DFT results

compound	system	functional	remark	isotropic part of the ²⁹Si hyperfine tensor [MHz]	²⁹Si anisotropic hyperfine parameter b (with A∥ = a + 2b) [MHz]
4H-SiC	Re atom occupying a Si lattice site, 4H polytype, charge +2, spin 1/2, on the quasi-cubic site of Si, about C1 symmetry, nucleus: Si with 4 C at 1.86 to 1.93 Å, 3.11 Å from the atom with the most spin	r²SCAN on HSE06 geometries	the isotropic part lacks core polarization	-33.9	-2.79
Si-I	S–Sb complex (S_Si–Sb_Si), charge 0, spin 1/2, about C3v symmetry, nucleus: Si with 4 Si at 2.35 to 2.37 Å, 3.75 Å from the atom with the most spin, mean of 6 alike	HSE	the cell is far too small for this state; the isotropic part lacks core polarization	-16.1	-0.75